Calculated properties

compound; symmetry; system; theory; result
Ca5In; P4/mmm; neutral interstitial In, simulation box of 24 atoms; r²SCAN; density of states within about 0.4 eV of the Fermi energy 0.868 states/eV per atom
hexagonal Ga2S3; P61; B substituting for Ga (site 2 of 2), 1 in 12; r2SCAN+SOC; substitution energy E_sub 1.34 eV